{"formula": "gaseous GeCl3(dmp)", "case": "name: trichloro(3-dimethylaminopropyl)germane", "xc": "binary-encounter-Bethe (BEB) theory on Hartree-Fock orbitals with an ωB97M-V threshold", "remark": "not checked against measurements", "σ_ion (total, electron impact, 10 eV) [Å²]": 0.151, "σ_ion (total, electron impact, 12 eV) [Å²]": 0.501, "σ_ion (total, electron impact, 15 eV) [Å²]": 2.82, "σ_ion (total, electron impact, 20 eV) [Å²]": 8.79, "σ_ion (total, electron impact, 30 eV) [Å²]": 17.6, "σ_ion (total, electron impact, 50 eV) [Å²]": 25.1}
{"formula": "Ti monomer on Pt(111)", "xc": "r²SCAN+rVV10", "remark": "this method missed its lab check on metal adatoms; the program warned about an electronic state", "adsorption energy referenced to the isolated gas-phase atom (negative if bound) [eV]": -6.652}
{"formula": "hydroxylated α-Al2O3(0001), with 15.3 bridging OH per nm²", "case": "C atom (in C3H8HfN; bonded to 3 H and C) of the adsorbed product of the step O-H* + (O)2Hf(NEtMe)2* → (O)3Hf(NEtMe)* + HNEtMe (earlier: Hf(NEtMe)4 binds at O-H and loses NEtMe as HNEtMe, then the grafted group loses NEtMe as HNEtMe to another O-H), coverage 0.73 per nm²", "xc": "r²SCAN+rVV10", "remark": "the product may have lower forms", "length of the shortest carbon–hydrogen bond [Å]": 1.09, "maximum C–H bond length [Å]": 1.10, "d_C-C [Å]": 1.52, "vertical position with respect to the top non-H surface atom prior to adsorption [Å]": 3.2}
{"formula": "ligand-exchange intermediate for TiI4(g) + Al(CH3)3(g) → Ti(CH3)I3(g) + Al(CH3)2I(g)", "case": "on the singlet surface, new bonds made with the old ones still present", "xc": "r²SCAN-D4//ωB97X-D3(BJ)", "remark": "not checked against measurements", "enthalpy relative to the separated reactants at 298 K [kJ/mol]": -10.3}
{"formula": "gaseous MoH(cyclo[NSiH2NHSiH2])(MeCp)(CO)(NO)", "xc": "ωB97X-D3(BJ)", "molecular dipole moment [D]": 3.53}
{"formula": "clean (110) surface of molybdenum", "case": "N atom (in CH3N; bonded to C, and to 3 Mo of the surface) of the adsorbed product of the step NMe2* → NMe* + CH3* (earlier: NMe2 is adsorbed alone), coverage = 0.89/nm2", "xc": "RPBE ΔSCF on r²SCAN+rVV10 geometries", "remark": "its lab check passed, but had no case like this; the product may have lower forms", "Fermi-referenced N 1s XPS binding energy calibrated to a single measured peak [eV]": 397.39}
{"formula": "Rh2Si", "sg": "Pnma, #62", "case": "(101) face, outer planes as cut: Rh/Si/Si/Rh at depths of 0.0/0.2/1.3/1.5 Å, axes: 5.5 × 3.9 × 7.4 Å", "xc": "r²SCAN+rVV10//rev-vdW-DF2", "remark": "not checked against measurements", "E_vac − EF [eV]": 4.62}
{"formula": "reaction Al(N(CH3)2)3* + Ti(N(CH3)2)2Cl2* → Al(N(CH3)2)3Cl* + Ti(N(CH3)2)2Cl* on Al-terminated γ-TiAl(110)", "xc": "RPBE//rev-vdW-DF2", "remark": "this method puts whole depositions too far uphill", "ΔrE for separately adsorbed species [eV]": 0.05}